crystal, system, theory, remark, result
gas-phase formation of TaH2I3 and SiH3I from TaHI4 and SiH4 via ligand exchange, -, transition-state theory with Eckart tunneling on ωB97M-V//ωB97X-D3(BJ), not checked against measurements, "log10 of the rate constant in cm³ molecule⁻¹ s⁻¹ (100 °C, high-pressure limit) -25.0; log10 of the rate constant in cm³ molecule⁻¹ s⁻¹ (200 °C, high-pressure limit) -22.6; log10 of the rate constant in cm³ molecule⁻¹ s⁻¹ (300 °C, high-pressure limit) -20.9; log10 of the rate constant in cm³ molecule⁻¹ s⁻¹ (400 °C, high-pressure limit) -19.8"
gas-phase oxidative-addition pathway from Pt(CH3)2 + SiHCl3 to PtH(SiCl3)(CH3)2, -, transition-state theory with Eckart tunneling on PBE0-D3(BJ)//ωB97X-D3(BJ), "the same calculation in ωB97M-V missed its lab check on rates; in ωB97M-V at 300 °C it's limited by collisions, so only an upper bound; overstated, as the saddle lies below the reactants; may be far slower at low pressure", "log10 of the rate constant in cm³ molecule⁻¹ s⁻¹ (100 °C, high-pressure limit) -9.6; log10 of the rate constant in cm³ molecule⁻¹ s⁻¹ (200 °C, high-pressure limit) -9.6; log10 of the rate constant in cm³ molecule⁻¹ s⁻¹ (300 °C, high-pressure limit) -9.5; log10 of the rate constant in cm³ molecule⁻¹ s⁻¹ (400 °C, high-pressure limit) -9.5"
gas-phase protolysis Ru(CH3)Cp(CO)2 + HBr → RuCpBr(CO)2 + CH4, -, transition-state theory with Eckart tunneling on r2SCAN-D4//ωB97X-D3(BJ), the same calculation in ωB97M-V missed its lab check on rates, "log10 of the rate constant in cm³ molecule⁻¹ s⁻¹ (100 °C, high-pressure limit) -22.1; log10 of the rate constant in cm³ molecule⁻¹ s⁻¹ (200 °C, high-pressure limit) -20.3; log10 of the rate constant in cm³ molecule⁻¹ s⁻¹ (300 °C, high-pressure limit) -19.1; log10 of the rate constant in cm³ molecule⁻¹ s⁻¹ (400 °C, high-pressure limit) -18.2"
gas-phase ligand exchange Rh(Me-amd)(CO)2 + GeH4 → RhH(CO)2 + GeH3N(C(CH3)(NCH3))(CH3), "Me-amd: N,N'-dimethylacetamidinate", transition-state theory with Eckart tunneling on PW6B95-D3(BJ)//ωB97X-D3(BJ), not checked against measurements, "log10 of the rate constant in cm³ molecule⁻¹ s⁻¹ (100 °C, high-pressure limit) -23.9; log10 of the rate constant in cm³ molecule⁻¹ s⁻¹ (200 °C, high-pressure limit) -20.9; log10 of the rate constant in cm³ molecule⁻¹ s⁻¹ (300 °C, high-pressure limit) -19.5; log10 of the rate constant in cm³ molecule⁻¹ s⁻¹ (400 °C, high-pressure limit) -18.6"
the gas-phase protolysis B(CH3)2(OH) + H2O → B(CH3)(OH)2 + CH4, -, transition-state theory with Eckart tunneling on PBE0-D3(BJ)//ωB97X-D3(BJ), the same calculation in ωB97M-V missed its lab check on rates, "log10 of the rate constant in cm³ molecule⁻¹ s⁻¹ (100 °C, high-pressure limit) -29.3; log10 of the rate constant in cm³ molecule⁻¹ s⁻¹ (200 °C, high-pressure limit) -26.1; log10 of the rate constant in cm³ molecule⁻¹ s⁻¹ (300 °C, high-pressure limit) -23.9; log10 of the rate constant in cm³ molecule⁻¹ s⁻¹ (400 °C, high-pressure limit) -22.3"
gas-phase formation of NbHCl4 and GeH3Cl from NbCl5 and GeH4 via ligand exchange, -, transition-state theory with Eckart tunneling on PW6B95-D3(BJ)//ωB97X-D3(BJ), not checked against measurements, "log10 of the rate constant in cm³ molecule⁻¹ s⁻¹ (100 °C, high-pressure limit) -24.8; log10 of the rate constant in cm³ molecule⁻¹ s⁻¹ (200 °C, high-pressure limit) -22.3; log10 of the rate constant in cm³ molecule⁻¹ s⁻¹ (300 °C, high-pressure limit) -20.7; log10 of the rate constant in cm³ molecule⁻¹ s⁻¹ (400 °C, high-pressure limit) -19.5"
protolytic elimination of HCl from MoH2(O)Cl2 + H2 to form MoH3(O)Cl in the gas phase, -, transition-state theory with Eckart tunneling on CCSD(T)//ωB97X-D3(BJ) (ωB97X-V for some structures), "the same calculation in ωB97M-V missed its lab check on rates; its basis overbinds saddles with such heavy atoms, so the barrier is probably too low", "log10 of the rate constant in cm³ molecule⁻¹ s⁻¹ (100 °C, high-pressure limit) -30.3; log10 of the rate constant in cm³ molecule⁻¹ s⁻¹ (200 °C, high-pressure limit) -26.4; log10 of the rate constant in cm³ molecule⁻¹ s⁻¹ (300 °C, high-pressure limit) -24.0; log10 of the rate constant in cm³ molecule⁻¹ s⁻¹ (400 °C, high-pressure limit) -22.2"
the gas-phase silylation ZrF4 + SiH2Cl2 → Zr(SiHCl2)F3 + HF, -, transition-state theory with Eckart tunneling on PBE0-D3(BJ)//ωB97X-D3(BJ), not checked against measurements, "log10 of the rate constant in cm³ molecule⁻¹ s⁻¹ (100 °C, high-pressure limit) -40.6; log10 of the rate constant in cm³ molecule⁻¹ s⁻¹ (200 °C, high-pressure limit) -34.9; log10 of the rate constant in cm³ molecule⁻¹ s⁻¹ (300 °C, high-pressure limit) -31.2; log10 of the rate constant in cm³ molecule⁻¹ s⁻¹ (400 °C, high-pressure limit) -28.6"
gas-phase formation of SiClF3 and BCl2F from SiF4 and BCl3 via ligand exchange, -, transition-state theory with Eckart tunneling on PBE0-D3(BJ)//ωB97X-D3(BJ), not checked against measurements, "log10 of the rate constant in cm³ molecule⁻¹ s⁻¹ (100 °C, high-pressure limit) -29.9; log10 of the rate constant in cm³ molecule⁻¹ s⁻¹ (200 °C, high-pressure limit) -26.6; log10 of the rate constant in cm³ molecule⁻¹ s⁻¹ (300 °C, high-pressure limit) -24.3; log10 of the rate constant in cm³ molecule⁻¹ s⁻¹ (400 °C, high-pressure limit) -22.7"
gas-phase addition Nb((CH3)3CN)(N(CH3)2)3 + SiH2Cl2 → Nb(SiH2ClNC(CH3)3)(N(CH3)2)3Cl, -, transition-state theory with Eckart tunneling on r2SCAN-D4//ωB97X-D3(BJ), "not checked against measurements; a far lower saddle may exist; overstated, as the saddle lies below the reactants; may be far slower at low pressure", "log10 of the rate constant in cm³ molecule⁻¹ s⁻¹ (100 °C, high-pressure limit) -15.7; log10 of the rate constant in cm³ molecule⁻¹ s⁻¹ (200 °C, high-pressure limit) -15.8; log10 of the rate constant in cm³ molecule⁻¹ s⁻¹ (300 °C, high-pressure limit) -15.8; log10 of the rate constant in cm³ molecule⁻¹ s⁻¹ (400 °C, high-pressure limit) -15.8"
gas-phase formation of NiClI and SiH2ClI from NiCl2 and SiH2I2 via ligand exchange, -, transition-state theory with Eckart tunneling on CCSD(T)//ωB97X-D3(BJ), "not checked against measurements; its basis overbinds saddles with such heavy atoms, so the barrier is probably too low", "log10 of the rate constant in cm³ molecule⁻¹ s⁻¹ (100 °C, high-pressure limit) -15.2; log10 of the rate constant in cm³ molecule⁻¹ s⁻¹ (200 °C, high-pressure limit) -15.0; log10 of the rate constant in cm³ molecule⁻¹ s⁻¹ (300 °C, high-pressure limit) -14.8; log10 of the rate constant in cm³ molecule⁻¹ s⁻¹ (400 °C, high-pressure limit) -14.7"
the gas-phase protolysis TaF5 + HBr → TaBrF4 + HF, -, transition-state theory with Eckart tunneling on PBE0-D3(BJ)//ωB97X-D3(BJ), the same calculation in ωB97M-V missed its lab check on rates, "log10 of the rate constant in cm³ molecule⁻¹ s⁻¹ (100 °C, high-pressure limit) -16.0; log10 of the rate constant in cm³ molecule⁻¹ s⁻¹ (200 °C, high-pressure limit) -15.3; log10 of the rate constant in cm³ molecule⁻¹ s⁻¹ (300 °C, high-pressure limit) -14.9; log10 of the rate constant in cm³ molecule⁻¹ s⁻¹ (400 °C, high-pressure limit) -14.5"
the gas-phase oxidative addition IrCl3 + CH3OH → IrH(CH3O)Cl3, -, transition-state theory with Eckart tunneling on r2SCAN-D4//ωB97X-D3(BJ), the same calculation in ωB97M-V missed its lab check on rates; may be far slower at low pressure; the pair may be trapped as a complex; strong spin-orbit coupling is left out, "log10 of the rate constant in cm³ molecule⁻¹ s⁻¹ (100 °C, high-pressure limit) -15.9; log10 of the rate constant in cm³ molecule⁻¹ s⁻¹ (200 °C, high-pressure limit) -15.6; log10 of the rate constant in cm³ molecule⁻¹ s⁻¹ (300 °C, high-pressure limit) -15.3; log10 of the rate constant in cm³ molecule⁻¹ s⁻¹ (400 °C, high-pressure limit) -15.1"
gas-phase addition Ta((CH3)3CN)(N(CH3)2)3 + BCl3 → Ta(BCl2NC(CH3)3)(N(CH3)2)3Cl, -, transition-state theory with Eckart tunneling on r2SCAN-D4//ωB97X-D3(BJ), "not checked against measurements; a lower saddle may exist; overstated, as the saddle lies below the reactants; may be far slower at low pressure", "log10 of the rate constant in cm³ molecule⁻¹ s⁻¹ (100 °C, high-pressure limit) -15.2; log10 of the rate constant in cm³ molecule⁻¹ s⁻¹ (200 °C, high-pressure limit) -15.3; log10 of the rate constant in cm³ molecule⁻¹ s⁻¹ (300 °C, high-pressure limit) -15.3; log10 of the rate constant in cm³ molecule⁻¹ s⁻¹ (400 °C, high-pressure limit) -15.3"
abstraction reaction Ti(CH3)Cl3 + SiH3 → Ti(CH3)Cl2 + SiH3Cl in the gas phase, -, transition-state theory with Eckart tunneling on CCSD(T)//ωB97X-D3(BJ), "not checked against measurements; overstated, as the saddle lies below the reactants; its basis overbinds saddles with such heavy atoms, so the barrier is probably too low", "log10 of the rate constant in cm³ molecule⁻¹ s⁻¹ (100 °C, high-pressure limit) -14.2; log10 of the rate constant in cm³ molecule⁻¹ s⁻¹ (200 °C, high-pressure limit) -14.1; log10 of the rate constant in cm³ molecule⁻¹ s⁻¹ (300 °C, high-pressure limit) -14.0; log10 of the rate constant in cm³ molecule⁻¹ s⁻¹ (400 °C, high-pressure limit) -13.9"
gas-phase oxidative-addition pathway from Co(CH2CHCH2)(CO)2 + CH4 to CoH(CH2CHCH2)(CH3)(CO)2, -, transition-state theory with Eckart tunneling on PBE0-D3(BJ)//ωB97X-D3(BJ), the same calculation in ωB97M-V missed its lab check on rates; may be far slower at low pressure, "log10 of the rate constant in cm³ molecule⁻¹ s⁻¹ (100 °C, high-pressure limit) -31.4; log10 of the rate constant in cm³ molecule⁻¹ s⁻¹ (200 °C, high-pressure limit) -27.6; log10 of the rate constant in cm³ molecule⁻¹ s⁻¹ (300 °C, high-pressure limit) -25.0; log10 of the rate constant in cm³ molecule⁻¹ s⁻¹ (400 °C, high-pressure limit) -23.2"
gas-phase formation of MoH2(O)2 and SiH3F from MoH(O)2F and SiH4 via ligand exchange, -, transition-state theory with Eckart tunneling on ωB97M-V//ωB97X-D3(BJ), not checked against measurements, "log10 of the rate constant in cm³ molecule⁻¹ s⁻¹ (100 °C, high-pressure limit) -22.5; log10 of the rate constant in cm³ molecule⁻¹ s⁻¹ (200 °C, high-pressure limit) -20.5; log10 of the rate constant in cm³ molecule⁻¹ s⁻¹ (300 °C, high-pressure limit) -19.2; log10 of the rate constant in cm³ molecule⁻¹ s⁻¹ (400 °C, high-pressure limit) -18.3"
protolytic elimination of CH4 from Ga(CH3)I2 + HI to form GaI3 in the gas phase, -, transition-state theory with Eckart tunneling on ωB97M-V//ωB97X-D3(BJ), this method missed its lab check on rates, "log10 of the rate constant in cm³ molecule⁻¹ s⁻¹ (100 °C, high-pressure limit) -22.2; log10 of the rate constant in cm³ molecule⁻¹ s⁻¹ (200 °C, high-pressure limit) -20.5; log10 of the rate constant in cm³ molecule⁻¹ s⁻¹ (300 °C, high-pressure limit) -19.4; log10 of the rate constant in cm³ molecule⁻¹ s⁻¹ (400 °C, high-pressure limit) -18.5"
gas-phase oxidative-addition pathway from Ni(CO)3 + HF to NiHF(CO)3, -, transition-state theory with Eckart tunneling on CCSD(T)//ωB97X-D3(BJ), "the same calculation in ωB97M-V missed its lab check on rates; a large T1 diagnostic; may be far slower at low pressure; its basis overbinds saddles with such heavy atoms, so the barrier is probably too low", "log10 of the rate constant in cm³ molecule⁻¹ s⁻¹ (100 °C, high-pressure limit) -32.3; log10 of the rate constant in cm³ molecule⁻¹ s⁻¹ (200 °C, high-pressure limit) -28.1; log10 of the rate constant in cm³ molecule⁻¹ s⁻¹ (300 °C, high-pressure limit) -25.3; log10 of the rate constant in cm³ molecule⁻¹ s⁻¹ (400 °C, high-pressure limit) -23.3"
the gas-phase protolysis RuCl4 + HCOOH → Ru(HCOO)Cl3 + HCl, -, transition-state theory with Eckart tunneling on PW6B95-D3(BJ)//ωB97X-D3(BJ), "the same calculation in ωB97M-V missed its lab check on rates; a ground state's spin is unsure; needs a change of spin, so may be far slower; another path, which needs no crossing of spins, may set the rate", "log10 of the rate constant in cm³ molecule⁻¹ s⁻¹ (100 °C, triplet path, high-pressure limit) -18.0; log10 of the rate constant in cm³ molecule⁻¹ s⁻¹ (200 °C, triplet path, high-pressure limit) -17.1; log10 of the rate constant in cm³ molecule⁻¹ s⁻¹ (300 °C, triplet path, high-pressure limit) -16.4; log10 of the rate constant in cm³ molecule⁻¹ s⁻¹ (400 °C, triplet path, high-pressure limit) -15.9"
the gas-phase ligand exchange Hf(N(CH3)2)4 + BCl3 → Hf(N(CH3)2)3Cl + BCl2N(CH3)2, -, transition-state theory with Eckart tunneling on PBE0-D3(BJ)//ωB97X-D3(BJ), "not checked against measurements; in ωB97M-V at 300 °C it's limited by collisions, so only an upper bound; overstated, as the saddle lies below the reactants", "log10 of the rate constant in cm³ molecule⁻¹ s⁻¹ (100 °C, high-pressure limit) -9.6; log10 of the rate constant in cm³ molecule⁻¹ s⁻¹ (200 °C, high-pressure limit) -9.6; log10 of the rate constant in cm³ molecule⁻¹ s⁻¹ (300 °C, high-pressure limit) -9.5; log10 of the rate constant in cm³ molecule⁻¹ s⁻¹ (400 °C, high-pressure limit) -9.5"
gas-phase reaction Ru(C2H5)Cp(CO)2 + Si(CH3)(OSiH3)3 → Ru(CH3)Cp(CO)2 + Si(OSiH3)3(CH2CH3), second reactant: a molecular model of a methyl; surface modeled: a low-k organosilicate, transition-state theory with Eckart tunneling on PW6B95-D3(BJ)//ωB97X-D3(BJ), "not checked against measurements; part of the path wasn't followed, so the barrier may be higher; another path may be far faster", "log10 of the rate constant in cm³ molecule⁻¹ s⁻¹ (100 °C, high-pressure limit) -56.6; log10 of the rate constant in cm³ molecule⁻¹ s⁻¹ (200 °C, high-pressure limit) -48.3; log10 of the rate constant in cm³ molecule⁻¹ s⁻¹ (300 °C, high-pressure limit) -42.9; log10 of the rate constant in cm³ molecule⁻¹ s⁻¹ (400 °C, high-pressure limit) -39.0"
gas-phase formation of TaH4I and SiH3I from TaH3I2 and SiH4 via ligand exchange, -, transition-state theory with Eckart tunneling on CCSD(T)//ωB97X-D3(BJ), "not checked against measurements; its basis overbinds saddles with such heavy atoms, so the barrier is probably too low", "log10 of the rate constant in cm³ molecule⁻¹ s⁻¹ (100 °C, high-pressure limit) -27.4; log10 of the rate constant in cm³ molecule⁻¹ s⁻¹ (200 °C, high-pressure limit) -23.4; log10 of the rate constant in cm³ molecule⁻¹ s⁻¹ (300 °C, high-pressure limit) -20.7; log10 of the rate constant in cm³ molecule⁻¹ s⁻¹ (400 °C, high-pressure limit) -19.2"
gas-phase ligand metathesis of trimethyl(methylcyclopentadienyl)platinum with AlCl3 giving chlorodimethyl(methylcyclopentadienyl)platinum and Al(CH3)Cl2, -, transition-state theory with Eckart tunneling on PBE0-D3(BJ)//ωB97X-D3(BJ), not checked against measurements, "log10 of the rate constant in cm³ molecule⁻¹ s⁻¹ (300 °C, high-pressure limit) -20.7"
homogeneous gas reaction Zn(CH3)2 + Cl → Zn(CH2)(CH3) + HCl (abstraction by Cl), -, transition-state theory with Eckart tunneling on r2SCAN-D4//ωB97X-D3(BJ), "overstated, as the saddle lies below the reactants; the pair may be trapped as a complex", "log10 of the rate constant in cm³ molecule⁻¹ s⁻¹ (100 °C, high-pressure limit) -9.4; log10 of the rate constant in cm³ molecule⁻¹ s⁻¹ (200 °C, high-pressure limit) -9.3; log10 of the rate constant in cm³ molecule⁻¹ s⁻¹ (300 °C, high-pressure limit) -9.3; log10 of the rate constant in cm³ molecule⁻¹ s⁻¹ (400 °C, high-pressure limit) -9.2"
the gas-phase oxidative addition Ir(hfac)(CO)2 + SiH2Cl2 → Ir(SiH2Cl)(hfac)Cl(CO)2, hfac: hexafluoroacetylacetonate, transition-state theory with Eckart tunneling on PBE0-D3(BJ)//ωB97X-D3(BJ), the same calculation in ωB97M-V missed its lab check on rates; may be far slower at low pressure, "log10 of the rate constant in cm³ molecule⁻¹ s⁻¹ (100 °C, high-pressure limit) -27.2; log10 of the rate constant in cm³ molecule⁻¹ s⁻¹ (200 °C, high-pressure limit) -24.7; log10 of the rate constant in cm³ molecule⁻¹ s⁻¹ (300 °C, high-pressure limit) -23.0; log10 of the rate constant in cm³ molecule⁻¹ s⁻¹ (400 °C, high-pressure limit) -21.8"
gas-phase addition Mo((CH3)3CN)2Cl2 + BCl3 → Mo(BCl2NC(CH3)3)((CH3)3CN)Cl3, -, transition-state theory with Eckart tunneling on PW6B95-D3(BJ)//ωB97X-D3(BJ), not checked against measurements; may be far slower at low pressure, "log10 of the rate constant in cm³ molecule⁻¹ s⁻¹ (100 °C, high-pressure limit) -17.8; log10 of the rate constant in cm³ molecule⁻¹ s⁻¹ (200 °C, high-pressure limit) -17.5; log10 of the rate constant in cm³ molecule⁻¹ s⁻¹ (300 °C, high-pressure limit) -17.2; log10 of the rate constant in cm³ molecule⁻¹ s⁻¹ (400 °C, high-pressure limit) -17.0"
protolytic elimination of HI from Ti(CH3O)2I2 + CH3OH to form Ti(CH3O)3I in the gas phase, -, transition-state theory with Eckart tunneling on PBE0-D3(BJ)//ωB97X-D3(BJ), the same calculation in ωB97M-V missed its lab check on rates, "log10 of the rate constant in cm³ molecule⁻¹ s⁻¹ (100 °C, high-pressure limit) -13.9; log10 of the rate constant in cm³ molecule⁻¹ s⁻¹ (200 °C, high-pressure limit) -14.1; log10 of the rate constant in cm³ molecule⁻¹ s⁻¹ (300 °C, high-pressure limit) -14.2; log10 of the rate constant in cm³ molecule⁻¹ s⁻¹ (400 °C, high-pressure limit) -14.2"
gas-phase protolysis WH2Cp2 + CH3C(O)OH → WH2(CH3C(O)O)Cp + CpH, -, transition-state theory with Eckart tunneling on PW6B95-D3(BJ)//ωB97X-D3(BJ), the same calculation in ωB97M-V missed its lab check on rates, "log10 of the rate constant in cm³ molecule⁻¹ s⁻¹ (100 °C, high-pressure limit) -34.7; log10 of the rate constant in cm³ molecule⁻¹ s⁻¹ (200 °C, high-pressure limit) -30.5; log10 of the rate constant in cm³ molecule⁻¹ s⁻¹ (300 °C, high-pressure limit) -27.8; log10 of the rate constant in cm³ molecule⁻¹ s⁻¹ (400 °C, high-pressure limit) -25.9"
gas-phase formation of AlH3 and SiH3CH3 from AlH2(CH3) and SiH4 via ligand exchange, -, transition-state theory with Eckart tunneling on PW6B95-D3(BJ)//ωB97X-D3(BJ), not checked against measurements, "log10 of the rate constant in cm³ molecule⁻¹ s⁻¹ (100 °C, high-pressure limit) -25.7; log10 of the rate constant in cm³ molecule⁻¹ s⁻¹ (200 °C, high-pressure limit) -23.1; log10 of the rate constant in cm³ molecule⁻¹ s⁻¹ (300 °C, high-pressure limit) -21.4; log10 of the rate constant in cm³ molecule⁻¹ s⁻¹ (400 °C, high-pressure limit) -20.1"
the gas-phase ligand exchange Ti(CH3)2Cp2 + AlH3 → TiH(CH3)2Cp + AlH2Cp, -, transition-state theory with Eckart tunneling on r2SCAN-D4//ωB97X-D3(BJ), not checked against measurements, "log10 of the rate constant in cm³ molecule⁻¹ s⁻¹ (100 °C, high-pressure limit) -19.5; log10 of the rate constant in cm³ molecule⁻¹ s⁻¹ (200 °C, high-pressure limit) -18.3; log10 of the rate constant in cm³ molecule⁻¹ s⁻¹ (300 °C, high-pressure limit) -17.5; log10 of the rate constant in cm³ molecule⁻¹ s⁻¹ (400 °C, high-pressure limit) -16.9"
gas-phase protolysis Ru(Me-amd)2(CO)2 + (CH3)2NNH2 → Ru(CH3N(CH3)NH)(Me-amd)(CO)2 + HMe-amd, "HMe-amd: N,N'-dimethylacetamidine, Me-amd: N,N'-dimethylacetamidinate", transition-state theory with Eckart tunneling on r2SCAN-D4//ωB97X-D3(BJ), "the same calculation in ωB97M-V missed its lab check on rates; overstated, as the saddle lies below the reactants", "log10 of the rate constant in cm³ molecule⁻¹ s⁻¹ (100 °C, high-pressure limit) -15.1; log10 of the rate constant in cm³ molecule⁻¹ s⁻¹ (200 °C, high-pressure limit) -13.8; log10 of the rate constant in cm³ molecule⁻¹ s⁻¹ (300 °C, high-pressure limit) -13.7; log10 of the rate constant in cm³ molecule⁻¹ s⁻¹ (400 °C, high-pressure limit) -14.0"